First-principles data

ωB97M-V/SMD//B3LYP-D4 gives the aqueous cleavage of the Ge-O bond of Ge(GeH3)3-OH (a cluster model of germanium) by F⁻ (3 further explicit waters, etchant at 1 mol/L, associative path) (remark: this method missed its lab check) a Gibbs free energy barrier at 25 °C (largest rise from the reactants or any preceding minimum) of 75.0 kJ/mol, a common logarithm of the transition-state theory (TST) rate per bond per second in 1 molar etchant at 25 °C of -0.4 and a log_10 of the per-bond second-order Eyring rate constant (M⁻¹ s⁻¹) at 25 °C in the dilute limit of -0.4.
DFT (r2SCAN) predicts that an O atom (bonded to 2 Ga and 1 Zn; to 2 Ga and 2 Zn without the defect; 3.69 Å from the defect) at an O vacancy holding one H (charge +1; as H on metal; the missing O was bonded to 2 Ga and 1 Zn; nearest metals Ga at 1.8 Å, Zn at 1.9 Å, Zn at 2.5 Å, Ga at 3.2 Å and Zn at 3.6 Å) in amorphous gallium zinc oxide with an atomic Ga:Zn ratio of 1:2 (remark: such values missed their lab check; a learned potential made the glass; includes a lasting rearrangement of the glass) has a ¹⁷O quadrupolar coupling constant C_Q of 3.05 MHz and a η (EFG) of 0.86.
PBE0-D3(BJ) on r²SCAN+rVV10 geometries predicts that one H2O molecule in amorphous SiBCN with 8 at.% H (Si₂₈B₂₄N₅₄C₈H₁₀ model) (remark: not checked against measurements; the glass is a bond-switching model; for the intact gas, which may also react with the glass; may be too low, as a cell with no path isn't counted; in some cells what the saddle joins is unconfirmed, or the barrier is only a lower bound for its path, or a lower path may be missing, or the gas only turns or shifts at the saddle) has a median permeation barrier over 4 cells (highest point on the lowest-barrier path through the glass, relative to the free gas) of 0.24 eV and an overall diffusion barrier along the optimal minimum-energy path (MEP) through the glass, referenced to the lowest-energy site (4-cell median) of 1.43 eV.
optB88-vdW//r²SCAN+rVV10 predicts that the reaction MoO2Cl2 → MoO2Cl* + Cl* at a full inhibitor layer of methanesulfonic acid (bound by MeSO3H → CH3SO3* + ½ H2; 5.9 per nm²) on bare Mo(110) (1.54 nm² cell) (remark: not checked against measurements; the inhibitors move aside, over an unknown barrier; the top may be a constrained point on the way into the layer) has an apparent activation energy relative to the separated reactants of 0.34 eV.
DFT-PBEsol predicts that a 3-atom Al cluster on Al(111) (unreacted with the surface) (remark: the same calculation in r2SCAN+rVV10 missed its lab check) has an energy of the heaped or upright form less the flat-lying form of 1.19 eV.
ωB97M-V/SMD//B3LYP-D4 gives the third intermediate in the aqueous cleavage of the Si-N bond of Si(NH2)2F-NHSiH3 (a cluster model of silicon nitride) by HF with H3O⁺ (3 further explicit waters, etchant at 1 mol/L, its parts already together, associative path; at this point: adduct) a WBI(Si–N_leaving) of 0.62, an intrinsic atomic orbital partial charge on the central silicon atom of 1.84 e, an IAO charge on the leaving N of -1.17 e and a Wiberg index of the Si–O bond just formed of 0.54.
harmonic transition-state theory on optB88-vdW//rev-vdW-DF2 gives *Ti(NH₃)Br₂ → *Ti(NH₃)Br + *Br on the N/Ti-terminated TiN(100) facet (remark: the same calculation in rev-vdW-DF2 missed its lab check on barriers) a log₁₀ of the forward rate constant kf (s⁻¹) at 200 °C of 3.1, a log₁₀ of the forward rate constant kf (s⁻¹) at 300 °C of 5.0 and a log₁₀ of the forward rate constant kf (s⁻¹) at 400 °C of 6.4.
RPBE//r²SCAN+rVV10 predicts that the etch step (*Ge)(*GeH)2GeH + HF(g) + HF(g) → (*Ge)(*GeH)2GeF + HF(g) + H2(g) (HF replacing H, with a second HF as the proton's relay) on H-Ge(110) surface with each top Ge atom singly terminated (simulation box with 1.36 nm² in-plane area) (remark: r2SCAN+rVV10 missed its lab check on barriers) has a reaction barrier measured from the adsorbed initial state of 1.31 eV, an ETS (relative to separated reactants) of 1.13 eV and a backward barrier from the surface-bound products of 1.67 eV.
r²SCAN+rVV10 predicts that the reaction PhPO3H2 → C6H6O3P* + H* (by O-H scission; PhPO3H2 = phenylphosphonic acid) on bare W(110) surface (1.13 nm² of surface per supercell) has an atoms-in-molecules (AIM) charge of the reacting W atom at the transition state of 0.05 e, an atoms-in-molecules (AIM) charge of the reacting O atom at the transition state of -1.42 e and an atoms-in-molecules (AIM) charge of the reacting H atom at the transition state of 0.29 e.
HSE06 on r²SCAN geometries predicts that an interstitial Ga atom in amorphous hydrogenated silicon carbonitride, a-SiCN:H, containing 21 at.% H (charge: 0, configurational average over supercells) (remark: not checked against measurements; the glass is a bond-switching model; charge or spin leaves the guest in some cells; the guest binds to a flaw of the glass in some cells) has a migration barrier over 10 Å from the lowest-energy site of 3.58 eV.
r²SCAN on r²SCAN+rVV10 geometries predicts that one H2O molecule in a-Ta₃N₅ (lowest-energy solute site in one amorphous cell, centred 2.25 Å from the nearest atom of the solute-free host, minimum solute–host separation r(H–N) = 1.71 Å) (remark: not checked against measurements; a learned potential made the glass; for the intact gas, which may also react with the glass) has an energy of solution from the gas phase (negative if energetically favourable) of -0.19 eV.
LAK on r²SCAN geometries gives an O atom (bonded to 4 In; 3.89 Å from the defect) at interstitial H (charge +1; as a hydroxyl; nearest metals In at 2.6 Å, In at 2.6 Å, In at 2.7 Å, In at 3.1 Å and In at 3.3 Å) in amorphous In₂O₃ (remark: such values missed their lab check; a learned potential made the glass) a ¹⁷O quadrupolar coupling constant C_Q of -1.75 MHz.
RPBE//rev-vdW-DF2 gives beta-silicon nitride (remark: not checked against measurements; has imaginary modes) a harmonic ΔG of formation from Si(s) + N₂(g) at 200 °C and 1 bar N₂ of -0.590 eV atom⁻¹, a harmonic ΔG of formation from Si(s) + N₂(g) at 300 °C and 1 bar N₂ of -0.534 eV atom⁻¹ and a harmonic ΔG of formation from Si(s) + N₂(g) at 400 °C and 1 bar N₂ of -0.478 eV atom⁻¹.
DFT (LDA) predicts that antipolar orthorhombic (Pbca) ZrO2 with Si on 6.25% of the cation sites (clamped to the polar phase's (111) plane at +3% biaxial strain, in its own lowest orientation, one quasi-random Zr30Si2O64 cell) (remark: not checked against measurements) has a theoretical band gap Eg (counting any defect levels) of 3.4 eV.
r²SCAN+rVV10 gives the reaction H* + H* → H2(g) (recombinative desorption) with one atom from each of two neighbouring top atoms that aren't dimerised (SiH-H and SiH-H) on Si(001)-(2×1):H at an in-plane strain of −1.5% (slab model with a 2.29 nm² lateral cell) (remark: not checked against measurements) an energy change of reaction, final state = separated products of 0.17 eV, a reaction energy ΔE before by-product desorption, products adsorbed of 0.14 eV and a ΔE_des of the gaseous product of 0.03 eV.
r²SCAN+rVV10 predicts that a free-standing (011) film of 8 cation layers cut from monoclinic (P21/c) HfO2 (at +1.5% biaxial strain, bare) (remark: not checked against measurements; the k-mesh can miss a band edge) has an electron affinity measured from the bulk EC to the mean of the two surface vacuum levels of 1.75 eV.
DFT (r2SCAN) gives an ordinary bond between two Ge atoms close to where nitrided GeO₂ meets the (001) face of germanium (1.1 Å into the Ge from interface 2, total charge 0, reaction: among the atoms of Ge-Ge + H2O, a step that breaks Ge-Ge and O-H and forms Ge-H and Ge-H) (remark: one path at one site in one model; a more direct path may be much lower; only H's modes are counted; not checked against measurements) a forward-barrier shift from zero-point motion with hydrogen of -0.187 eV, a ZPE(TS) − ZPE(initial state), D isotope of -0.133 eV, a ZPE(transition state) − ZPE(final state) for hydrogen of -0.059 eV, a zero-point correction to the reverse barrier with deuterium of -0.042 eV, a zero-point vibrational energy (ZPVE) correction to the energy of reaction, with H of -0.129 eV and a ZPE correction to the reaction energy (D) of -0.091 eV.
unimolecular rate theory on PBE0-D3(BJ) gives gaseous Al(C2H5)2(CH3) (10 Pa in 100 Pa of N2) (remark: the same calculation in ωB97M-V missed its lab check on main-group rates) a base-10 logarithm of the total one-step unimolecular dissociation rate in s⁻¹ at 100 °C of -5.0, a base-10 logarithm of the total one-step unimolecular dissociation rate in s⁻¹ at 200 °C of -1.2, a base-10 logarithm of the total one-step unimolecular dissociation rate in s⁻¹ at 300 °C of 1.2, a base-10 logarithm of the total one-step unimolecular dissociation rate in s⁻¹ at 400 °C of 3.0 and a T_dec (total one-step unimolecular decomposition rate = 0.01 s⁻¹) of 175 °C.
unimolecular rate theory on CCSD(T)//PBE0-D3(BJ) gives gaseous CH3N(CH3)CH2C(CH3)O (10 Pa diluted in 100 Pa N₂) (remark: the same calculation in ωB97M-V missed its lab check on main-group rates; faster routes may be missing) a log10 of an upper bound on the total one-step unimolecular decomposition rate in s⁻¹ at 100 °C of -22.3, a log10 of an upper bound on the total one-step unimolecular decomposition rate in s⁻¹ at 200 °C of -13.3, a log10 of an upper bound on the total one-step unimolecular decomposition rate in s⁻¹ at 300 °C of -7.4, a log10 of an upper bound on the total one-step unimolecular decomposition rate in s⁻¹ at 400 °C of -3.3 and a lower bound on decomposition temperature T_dec, defined by a total one-step unimolecular rate of 0.01 s⁻¹ of 440 °C.
r²SCAN+rVV10 predicts that non-polar orthorhombic (Pbcn) HfO2 with La on 12.5% of the cation sites and Ta on 12.5% of the cation sites (stress-free, one quasi-random Hf24La4Ta4O64 cell) has an effective coordination number of O of 2.8 and a mean O bond length of 2.091 Å.
ωB97X-D3(BJ) predicts that the TS of the protolysis SiHCl₃(g) + HCOOH(g) → SiCl₃OCHO(g) + H₂(g) (on the singlet potential energy surface) has an interatomic distance of the nascent H-H bond of 1.05 Å and a Mayer bond order for the newly forming hydrogen–hydrogen bond of 0.37.
RPBE predicts that a single Cu adatom at a B step (with a triangular microfacet) of fcc Co(111) has a nearest-neighbor Co distance at the step foot of 2.46 Å, a Bader charge at the step's foot of -0.04 e and an absolute value of the Hirshfeld magnetic moment at the step's foot of 0.06 μ_B.
RPBE//rev-vdW-DF2 gives the (101) surface of Ni2Si (space group Pnma) (outer planes as cut: Si/Ni/Ni/Si at depths of 0.0/0.3/1.1/1.4 Å, axes: 5.0 × 3.7 × 7.0 Å) (remark: not checked against measurements) an E_surf (at mid-range chemical potentials) of 2.0 J/m^2.
DFT (r2SCAN) predicts that indium phosphide (InP) (space group F-43m) (relaxed [100] tensile loading at a fixed hydrostatic pressure of 8 GPa, with the pressurized crystal as the stress and strain reference) has a volumetric strain at a tensile strain of 1% of 0.2 %, a volumetric strain at a tensile strain of 2.5% of 0.5 %, a volumetric strain at a tensile strain of 5% of 0.9 %, a volumetric strain at a tensile strain of 7.5% of 1.4 %, a volumetric strain at a tensile strain of 10% of 2.0 % and a volumetric strain at a tensile strain of 12.5% of 2.6 %.